DFT results

WC predicts that face-centered cubic tantalum (remark: doubtful: it includes the strain energy of another functional's geometry) has an energy relative to the bcc structure of 259.6 meV/atom.
spline MEAM (force field) predicts that alpha-Ti (P63/mmc) has an energy relative to the bcc structure of -111.1 meV/atom.
MACE-MPA-0 (machine-learned potential) predicts that Mo (P6/mmm) has an energy relative to the bcc structure of 369.9 meV/atom.
SevenNet-l3i5 (machine-learned potential) gives hcp indium (remark: doubtful: it relaxed to a cell whose proportions differ from the given one's by over 8%) an energy relative to the bcc structure of -7.75 meV/atom.